DFT (PBEsol) run on CsI₂ in C2/m, #12, shear strain of +6.75% between the [010] and [100] directions finished: frequency of the lowest Γ-point optical mode (negative values denote imaginary frequencies) = 11.19 1/cm, mean clamped-ion dielectric constant = 4.612, long-wavelength index of refraction (isotropic average) = 2.147
r2SCAN meta-GGA run on RhAs in P63/mmc, on the lattice of RhSb finished: frequency of the lowest Γ-point optical mode (negative values denote imaginary frequencies) = -80.62 1/cm